Calculated properties

Q: What does HSEsol give for Au$_{Ni}$ (next to 4 Mo and 8 Pt) in intermetallic MoPt$_{4}$Ni$_{3}$ (C2/m, #12) (1 in 12)?
A: The density of states within about 0.4 eV of the Fermi level is 0.367 states/eV per atom, the spin polarisation near the Fermi level is 5.40 %, the net spin moment of the cell is 19.51 μB and the largest spin moment on one atom is 1.367 μB.

Q: What does BEEF-vdW give for a neutral Ga-on-Cu antisite in YCu4Ga8 (C2/m) (26-atom cell)?
A: The density of states within about 0.4 eV of the Fermi level is 0.304 states/eV per atom.

Task: estimate the DFT-HSE06 result for Cu substituting for Ni in PdNi4In (F-43m) (25% Cu).
Answer: density of states within about 0.4 eV of the Fermi level 0.486 states/eV per atom

Q: What does DFT-HSE06 give for NbWO4 (I41md)?
A: The density of states within about 0.4 eV of the Fermi level is 0.264 states/eV per atom.